Q: What does r²SCAN give for V6GeSi (space group Pm-3)?
A: The density is 6.48 g cm⁻³, the E_compound − E_competing phases is -1 meV atom⁻¹, the atomization energy per atom is 5.02 eV/atom and the density of states at the Fermi level is 1.13 per eV per atom.

Task: estimate the r²SCAN result for rhombohedral TmLu2Fe9 (space group No. 166).
Answer: atomic volume 15.1 Å³/atom

Q: What does PBEsol give for orthorhombic Ba2ScAs2 (space group No. 72)?
A: The bulk modulus is 42 GPa.

Task: estimate the Meep, on r²SCAN with the gap of HSE06 result for MnI2·2H2O (space group C2/m).
Answer: extinction ratio of the wire grid at 365 nm 0.0 dB and pass-axis transmittance of the wire grid at 365 nm 96 %

Task: estimate the optB88-vdW result for rhombohedral ScInTe3 (space group No. 160).
Answer: formation energy -0.78 eV/atom

Q: What does r²SCAN+U, quasi-harmonic to first order give for Nd2NiMnO6 double perovskite?
A: The orientation-averaged CLTE at room temperature calculated with r²SCAN+U is 6.8 ×10⁻⁶ K⁻¹, the mean α_L (r²SCAN+U, 300–1000 K) is 8.2 ×10⁻⁶ K⁻¹, the thermodynamic Grüneisen parameter at room temperature from r2SCAN with a Hubbard U correction is 1.22 and the (∂p/∂T)_V (300 K, r2SCAN+U) is 3.46 MPa/K.

Q: What does Boltzmann equation in r²SCAN+U give for ZnNiGeO4 (space group P4122)?
A: The proportion of κ_lat due to intermode phonon tunnelling at room temperature (Boltzmann transport, r²SCAN+U) is 2.50 % and the mean phonon Γ/ω (r2SCAN+U, 300 K) is 1.1 %.

Q: What does HSE06 give for trigonal PbSiO4 (space group No. 152)?
A: The computed minimum direct band gap is 3.18 eV.

Q: What does HSE06 give for orthorhombic MgTa2N4 (space group No. 63)?
A: The computed minimum direct band gap is 1.91 eV, the computed fundamental gap including spin–orbit effects is 1.32 eV, the density is 9.50 g cm⁻³ and the E_compound − E_competing phases is 100 meV atom⁻¹.

Q: What does HSEsol give for trigonal BaCaGa4O8 (space group No. 162)?
A: The formation energy is -2.40 eV/atom.

Q: What does HSE06 give for orthorhombic In2S3 (space group No. 44)?
A: The optical dielectric constant is 5.04, the lowest zone-center optical phonon frequency is 48 cm⁻¹ and the highest zone-centre phonon wavenumber with the longitudinal-optical (LO) correction is 393 cm⁻¹.
In experiments on In2S3 (I41/amd), the electronic permittivity is 6.5.

Task: estimate the r²SCAN result for NaPO3 (space group P21/c).
Answer: shear modulus G 23 GPa and modulus of elasticity 59 GPa

Q: What does r²SCAN give for the (100) surface of cubic BaSrZrNbO6 (space group No. 216)?
A: The surface energy is 1.20 J m-2.

Q: What does the bands' velocities (r²SCAN, with PBEsol's spin-orbit correction) give for tetragonal Ti3WC4 (space group No. 139)?
A: The r²SCAN intraband plasma frequency with spin-orbit coupling correction, if any is 5.21 eV.

Task: estimate the HSE06 result for orthorhombic Nd2O2(CO3) (space group No. 63) (remark: 4f levels left out).
Answer: computed minimum direct band gap 5.57 eV and computed fundamental gap including spin–orbit effects 5.56 eV

Task: estimate the r²SCAN result for orthorhombic Sr2YCu3O7 (space group No. 47).
Answer: formation energy -2.08 eV/atom

Q: What does r²SCAN+rVV10 give for orthorhombic KCeAuS3 (space group No. 63)?
A: The atomic volume is 24.5 Å³/atom.

Q: What does HSE06 give for Y2ZrO5 (space group Pnma)?
A: The computed band gap E_g is 4.70 eV.

Task: estimate the Boltzmann equation in r²SCAN+rVV10, with Se's mass set to 197 result for β-AuSe (space group No. 12) (temperature: 300, mass of: Se, mass: 197.0) (remark: without scattering by electrons).
Answer: Tr(κ_ph)/3 at room temperature from the phonon Boltzmann equation at the r2SCAN level, with one atomic species assigned a different mass 5.33 W m⁻¹ K⁻¹, largest eigenvalue of κ_lat (r2SCAN, phonon BTE, T = 300 K, one element's mass altered) 9.93 W m⁻¹ K⁻¹, r2SCAN BTE phonon thermal conductivity κ_ph in the direction of poorest heat conduction at room temperature, with one element assigned a different mass 1.59 W m⁻¹ K⁻¹, κ_lat anisotropy ratio (max/min) at room temperature from the r2SCAN phonon BTE with mass substitution on a single element 6.23, direction-averaged κ_L at room temperature without isotope scattering (r2SCAN phonon BTE, modified atomic mass for one element) 5.42 W m⁻¹ K⁻¹ and r2SCAN phonon thermal conductivity in the a direction at room temperature from Boltzmann transport theory with one element's mass artificially altered 1.99 W m⁻¹ K⁻¹

Q: What does PBEsol give for tetragonal YCo2B2C (space group No. 139)?
A: The net spin moment is 0.00 μ_B/atom.

Task: estimate the r²SCAN result for monoclinic Sc5Co2 (space group No. 15).
Answer: formation energy -0.13 eV/atom

Task: estimate the HSE06+D3 result for trigonal Bi2Sn2Te5 (space group No. 164).
Answer: mean lattice contribution to the thermal conductivity at room temperature with all elements monoisotopic (Boltzmann equation, HSE06) 1.99 W m⁻¹ K⁻¹ and HSE06 isotope effect P = κ_pure/κ_nat − 1 on the lattice thermal conductivity at room temperature 0.7 %

Q: What does Boltzmann equation in r²SCAN+rVV10, with N's mass set to 56 give for Nb3N2 (space group R-3c) (temperature: 300, mass of: N, mass: 56.0) (remark: without scattering by electrons; metallic, and in good metals electrons carry most of the heat; the lattice part leaves out scattering by electrons, so may be too high)?
A: The Tr(κ_ph)/3 at room temperature from the phonon Boltzmann equation at the r2SCAN level, with one atomic species assigned a different mass is 30.20 W m⁻¹ K⁻¹, the largest eigenvalue of κ_lat (r2SCAN, phonon BTE, T = 300 K, one element's mass altered) is 32.51 W m⁻¹ K⁻¹, the r2SCAN BTE phonon thermal conductivity κ_ph in the direction of poorest heat conduction at room temperature, with one element assigned a different mass is 29.04 W m⁻¹ K⁻¹, the κ_lat anisotropy ratio (max/min) at room temperature from the r2SCAN phonon BTE with mass substitution on a single element is 1.12, the direction-averaged κ_L at room temperature without isotope scattering (r2SCAN phonon BTE, modified atomic mass for one element) is 30.25 W m⁻¹ K⁻¹ and the r2SCAN phonon thermal conductivity in the a direction at room temperature from Boltzmann transport theory with one element's mass artificially altered is 29.04 W m⁻¹ K⁻¹.

Q: What does evGW0 from r²SCAN give for tetragonal Al2GeTe (space group No. 122)?
A: The lowest direct quasiparticle bandgap at the evGW₀ level is 1.93 eV.

Q: What does r²SCAN give for the (221) surface of orthorhombic Mn2FeGe3 (space group No. 65)?
A: The work function φ is 4.48 eV.

Task: estimate the r²SCAN+rVV10 result for tetragonal LaAsO4 (space group No. 88).
Answer: shear modulus G 54 GPa and modulus of elasticity 143 GPa

Task: estimate the r²SCAN result for the (2-11) surface of triclinic Gd5Te7 (space group No. 2).
Answer: work function φ 3.70 eV

Task: estimate the r²SCAN+U result for Li4FeSbO6 (space group C2).
Answer: shear modulus G 66 GPa and modulus of elasticity 164 GPa

Q: What does HSE06 give for rhombohedral CdCN2 (space group No. 166)?
A: The computed band gap E_g is 3.63 eV.

Task: estimate the r²SCAN result for monoclinic La5AlSi2O13 (space group No. 6).
Answer: r2SCAN high-frequency relative permittivity 3.69

Task: estimate the AMSET without the carriers' screening of phonons (r²SCAN's bands fitted to HSE06's, with spin-orbit coupling) result for tetragonal Cu2AlBS4 (space group No. 82).
Answer: POP share of the total electron scattering rate at 600 K (pure crystal) 95 %, ratio of the maximum n-type power factor along the best axis to the worst-axis power factor at the same carrier concentration (AMSET, 600 K) 1.8, maximum n-type power factor along the best axis at 600 K (AMSET) 20.0 μW/(cm K²), n-type electrical conductivity from AMSET at a carrier density of 10¹⁹ cm⁻³ and T = 600 K 76 S/cm and electron mobility at n = 10¹⁹ cm⁻³ and 600 K (AMSET) 48 cm²/Vs

Task: estimate the r²SCAN result for the (101) surface of tetragonal Sr2BeSi2O7 (space group No. 113).
Answer: surface energy 1.06 J m-2